Task: estimate the r2SCAN result for Au2 Cd1 Cu1 Sc2 (space group I4/mmm, No. 139).
Answer: near-Fermi-level density of states (DOS, window half-width ≈ 0.4 eV) 0.298 states/eV per atom

Q: What does vdW-DF3-opt1 give for tetragonal SiS2 ((001) plane strained biaxially by +1.6%)?
A: The calculated direct band gap is 3.327 eV.